Calculated properties

Task: estimate the RPBE result for diffusion of the Si self-interstitial along the coincidence interface of tetragonal MoSi2(110) with Ti(0001) (near-coincidence match 4:9, rotated through 0.1°, Ti layer strained in plane by 2.8% and 2.5%) (remark: the same calculation in r2SCAN missed its lab check; an idealized interface; metastable, as the host can rebuild around the defect; the defect probably lies lower away from the interface).
Answer: segregation energy relative to the same defect in bulk MoSi2 (negative = favourable) -4.09 eV

Q: What does r2SCAN meta-GGA give for diffusion of the pair of substitutional P and a vacancy on Si sites along the (112)[1-10] symmetric tilt grain boundary in C11b MoSi2 (remark: not checked against measurements)?
A: The segregation energy relative to the same defect in bulk MoSi2 (negative = favourable) is -1.89 eV.